| Formula | Case | Theory | Remark | ¹⁷O quadrupolar coupling constant C_Q [MHz] | Quadrupole asymmetry parameter η |
|---|---|---|---|---|---|
| a-In-Ga-O (cation ratio In:Ga = 1:5) | O atom (bonded to 1 In and 2 Ga; 3.40 Å from the defect) at interstitial H (charge -1; as a hydroxyl; nearest metals Ga at 2.3 Å, Ga at 2.5 Å, Ga at 2.6 Å, Ga at 2.7 Å and Ga at 2.9 Å) | DFT-r2SCAN | such values missed their lab check; a learned potential made the glass; metals trap two of the electrons, and in HSE06 such forms are almost never as stable as charge +1; includes a lasting rearrangement of the glass | 6.56 | 0.32 |